crystal	symmetry	system	method	remark	result
bare Cu(111) versus amorphous SiO2 with 4.1 OH per nm²	-	initial uptake of (cyclopentadienyl)tris(dimethylamido)hafnium after the inhibitor pyrrole (100 Pa; a full layer wherever it stays), precursor at 10 Pa	transition-state theory on r2SCAN+rVV10 (no better than guessing on published processes)	this method missed its lab check on sticking probabilities; first steps on ideal surfaces, not a film's selectivity; one patch of a glass that a learned potential made; the slab has a lower form; this approach missed its lab check on selectivity; uptake on Cu(111) is rough; uptake on SiO2 is rough	log10 of the uptake rate on Cu(111) over that on SiO2 (150 °C) -7.0; log10 of the uptake rate on Cu(111) over that on SiO2 (250 °C) -6.9; log10 of the uptake rate on Cu(111) over that on SiO2 (350 °C) -6.8
Mg₂Cu₃Si	P6₃/mmc	-	GGA-PBEsol	not checked against measurements	squared Drude plasma energy (along a) 20.7 eV²; squared Drude plasma energy (along c) 45.0 eV²